Simulation summary

PET-OMat-S (machine-learned potential) predicts that a (1 1 0)-oriented surface of CoAg2Al2 in I4mm, tetragonal (14.6 Å film) has a surface energy of 1.11 J/m2. HSE06 hybrid DFT predicts that a (0 1 0)-oriented surface of YGe2NbO6 in Amm2, orthorhombic (6.2 Å film) has a surface energy of 0.54 J/m2. PBEsol+U predicts that a (0 1 0)-oriented surface of Na2Cu2ZrS4 in C2/m, monoclinic (5.5 Å film) (remark: doubtful: it includes the strain energy of another functional's geometry) has a surface energy of 0.77 J/m2. r2SCAN meta-GGA gives a (1 0 0)-oriented surface of V3W2Mo3 in Immm, orthorhombic (6.1 Å film) a surface energy of 3.52 J/m2. AM05 gives a (1 0 0)-oriented surface of PtZn3 in I4/mmm, tetragonal (9.5 Å film) (remark: doubtful: it includes the strain energy of another functional's geometry) a surface energy of 1.89 J/m2. r2SCAN meta-GGA gives the (11-20) surface of Y2TeS in P63/mmc (10.0 Å film) a surface energy of 1.00 J/m2. HISS gives a (0 1 0)-oriented surface of Sn2Ge3Te5 in Cm, monoclinic (6.4 Å film) (remark: doubtful: it includes the strain energy of another functional's geometry) a surface energy of 0.33 J/m2. PET-OMAD-S (machine-learned potential) gives the (11-20) surface of Ti2NbAl3 in P-3m1 (9.0 Å film) a surface energy of 1.72 J/m2.